Computed values

Calculations on a pair made of a vanadium dopant on a Si site and a Si-on-C antisite in 4H-silicon carbide (P63mc) (4H, charge 0, electron spin 1/2, cubic-like (k) C and Si lattice sites, roughly C1 site symmetry) with DD-PBE0 on HSE06 geometries yield a sum of C atomic spin populations of 0.03 electrons, a sum of Si atomic spin populations of 0.06 electrons and a sum of V atomic spin populations of 0.90 electrons.
Calculations on a Tc_C center in carbon (C) (Fd-3m) (charge: 0 e, spin state: S = 1/2, approximate point group: -42m (D_2d)) with r²SCAN on HSE06 geometries yield a sum of C atomic spin populations of 0.24 electrons and a sum of Tc atomic spin populations of 0.76 electrons.